Calculations on CrTiNbN₃ (space group P3m1) ((112̄0) plane strained biaxially by -1%) with DFT (PBEsol) yield a strain component in the direction normal to (112̄0) of 0.705 %.
Calculations on bismuth antimonide (space group R3m) ((112̄0) plane strained biaxially by +4.5%) with DFT (PBEsol) yield a strain component in the direction normal to (112̄0) of -2.612 %.
Calculations on Fe₇Ge₄ (space group P6̄m2) ((112̄0) plane strained biaxially by -1%) with DFT (PBE) yield a strain component in the direction normal to (112̄0) of 0.823 %.
Calculations on Ge₂Ti₂Te₅ (space group P3̄m1) ((112̄0) plane strained biaxially by -0.75%) with rev-vdW-DF2 yield a strain component in the direction normal to (112̄0) of 0.393 %.
Calculations on Ta₄CN (space group P312) ((112̄0) plane strained biaxially by +0.8%) with DFT (PBEsol) yield a strain component in the direction normal to (112̄0) of -0.702 %.
With DFT (PBE), we obtain for Ta₂NbCrN₄ (space group P3m1) ((112̄0) plane strained biaxially by -2.25%) a strain component in the direction normal to (112̄0) of 2.811 %.
With DFT (PBEsol), we obtain for Mo₃InTe₃ (space group P6₃/m) ((112̄0) plane strained biaxially by +0.5%) a strain component in the direction normal to (112̄0) of -0.466 %.
With DFT (PBE), we obtain for Ga3Al2InN3P3 (space group P31m) (-1.5% biaxial strain in the (11-20) plane) a strain component in the direction normal to (112̄0) of 1.043 %.